Simulation summary

Crystal	System	Functional	Remark	¹¹⁵In NMR quadrupolar coupling parameter C_Q [MHz]	Electric-field-gradient (EFG) asymmetry η
amorphous InGaZnO4 of low density (5.53 g/cm³)	In atom (bonded to 5 O; 2.71 Å from the defect) at an O vacancy holding one H (charge -1; as H on metal; the missing O was bonded to 3 In and 1 Ga; nearest metals Ga at 1.9 Å, In at 2.6 Å, In at 2.7 Å, In at 3.1 Å and Ga at 3.2 Å)	DFT-r2SCAN	such values missed their lab check, which had only other elements; a learned potential made the glass; metals trap two of the electrons, and in HSE06 such forms are almost never as stable as charge +1; includes a lasting rearrangement of the glass	-263	0.33